{"formula": "bare β-Si3N4(10-10)", "case": "N atom (bonded to H and 2 C, and to Si of the surface) of intact adsorbed HNMe2, coverage 0.76 per nm²", "xc": "PBEsol ΔSCF on r2SCAN+rVV10 geometries", "remark": "its lab check passed, but had no case like this; a bond of the surface opens", "N 1s BE (vs. E_vac of the adsorbate-free surface, one-point calibration to experiment) [eV]": 408.06, "ΔBE(N 1s) vs. the substrate peak [eV]": 4.40}
{"formula": "hydroxylated monoclinic HfO2(-111), with 2.3 terminal OH and 2.3 bridging OH per nm²", "case": "N atom (in C4H12GaN2; bonded to 2 C and Ga, and to Hf of the surface; one of 2 alike) of the adsorbed product of the step O-H* + Ga(NMe2)3 → O-Ga(NMe2)2* + HNMe2, coverage 0.76 per nm²", "xc": "HSE06 ΔSCF on r2SCAN+rVV10 geometries", "remark": "its lab check passed, but had no case like this; the product may have lower forms", "N 1s BE (vs. E_vac of the adsorbate-free surface, one-point calibration to experiment) [eV]": 403.68}